Q: What does GGA-PBEsol give for the band of the umbrella of CH3 bonded to In and Mo (one mode per cell) at the reacting site after the step InMe3 → InMe2* + Me* on Mo(110) (clean) (1.1 nm² per periodic cell) (remark: such values missed their lab check in r2SCAN+rVV10; the product may have lower forms)?
A: The harmonic normal-mode frequency is 1154 1/cm.

Q: What does HSE give for an O vacancy with added 2 F near the interface of SiO2 on Si(001) (model 2) (0.8 Å into the Si from interface 1) (remark: one site in one model; not checked against measurements)?
A: The passivation energy relative to F₂ molecules (negative if exothermic) with the Fermi level at Si midgap is -7.17 eV and the passivation reaction energy (negative if exothermic) from 2 HF, releasing H2 (Fermi level at mid-gap of Si) is -1.36 eV.

Task: estimate the HSE06 on r2SCAN+rVV10 geometries result for polar orthorhombic (Pca21) HfO₂ with Gd on 12.5% of the cation sites and compensating vacancies on 3.12% of the O sites ((001) film, +2% biaxial strain, Hf₂₈Gd₄O₆₂ SQS cell, homogeneous polarization switching via Pbcm with O crossing the cation planes) (remark: not checked against measurements).
Answer: ΔE_sw (switching barrier) 209.3 meV per formula unit

Task: estimate the r2SCAN on r2SCAN+rVV10 geometries result for one H2 molecule in vitreous ZrSiO₄ (at one cell's bottleneck, in a ring of 5 Zr, 4 Si and 9 O atoms, centred 2.04 Å from the nearest atom of the undisturbed glass, closest contact H to O 2.17 Å) (remark: not checked against measurements; a learned potential made the glass).
Answer: activation energy of permeability (peak of the lowest-barrier path across the glass, gas-phase reference) 0.78 eV and overall diffusion barrier along the optimal minimum-energy path (MEP) through the glass, referenced to the lowest-energy site 0.76 eV

Task: estimate the PBEsol on rescaled r2SCAN geometries result for interstitial I in TiSi (Pnma) (I takes a site of Si and pushes that atom out, under 1 bar each of HI and H2, if no compound forms) (remark: not checked against measurements; the lowest interstitial has a host atom off its site, which may take a high barrier to reach; in the undisturbed crystal it would dissolve less, bind to vacancies much more strongly and perhaps move faster; the small cell strains the interstitial, raising its energy).
Answer: log₁₀ c_eq (dissolved I atoms per host atom, T = 100 °C) -106.9, log₁₀ c_eq (dissolved I atoms per host atom, T = 400 °C) -61.6 and log₁₀ c_eq (dissolved I atoms per host atom, T = 800 °C) -40.5

Task: estimate the LAK on r2SCAN geometries result for Ge-doped BP (F-43m, 6.7×10²⁰ cm⁻³, 1.56% of P sites substituted) (neutral dopants on a regular lattice, r2SCAN cell of the dopant-free crystal, SOC off) (remark: not checked against measurements).
Answer: E_VBM − E_F (pristine host, rigid bands, equal hole concentration) 0.231 eV and DOS at the Fermi level in the rigid-band approximation (undoped host, same hole density) 4.5e+21 per eV per cm³

Q: What does HSE give for the oxygen-vacancy–fluorine complex near the interface of m-HfO₂(001) grown on a-SiO₂ (within monoclinic HfO₂, 0.2 Å away from interface no. 1) (remark: one site in one model; the defect moves or rebonds away from this site; includes a wider rearrangement of the stack; its depth differs with its charge; not checked against measurements)?
A: The E_b(F) at constant q = +1 (vs. free F atom, E_b > 0 means bound) is 7.02 eV, the E_b(F) at constant q = -1 (vs. free F atom, E_b > 0 means bound) is 6.21 eV, the binding energy (positive if bound) relative to a free F atom (Fermi level at the VBM of monoclinic HfO2) is 0.61 eV, the binding energy (positive if bound) relative to a free F atom (Fermi level at mid-gap of monoclinic HfO2) is 3.45 eV and the binding energy (positive if bound) relative to a free F atom (Fermi level at the CBM of monoclinic HfO2) is 6.10 eV.

Task: estimate the r2SCAN molecular dynamics result for a recoiling O atom in InGaZnO4 (layered, Ga/Zn-ordered structure, axes b < a < c, bonded to 2 Ga and 2 Zn, 182-atom cell at 0 K, kicked about 3° off [-100], 58° from pointing at a bonded neighbour, on a line that passes 0.5 Å from the Ga atom 3.9 Å ahead, one trajectory after a recoil of 24.8 eV) (remark: may be off, as a trajectory didn't conserve energy well).
Answer: time at which the potential energy reaches its maximum 19.5 fs, displacement of the primary knock-on atom from its lattice site at maximum potential energy 2.80 Å, d_min(Ga–Ga) reached in the cell 2.89 Å, Ga–In distance of closest approach in the simulation cell 2.78 Å, Ga–O distance of closest approach in the simulation cell 1.29 Å and Ga–Zn distance of closest approach in the simulation cell 2.80 Å